DFT results

## tetragonal perovskite barium metatitanate, -1% biaxial strain in the (001) plane
PBEsol+U results
calculated band gap E_g: 2.10 eV
experiment: unstrained BaTiO3 (P4mm): band gap 3.1 eV (bulk)

## MoSeTe (No. 187), +2.25% biaxial strain in the (0001) plane, other dimensions held
DFT (LDA) results
calculated band gap E_g: 0.20 eV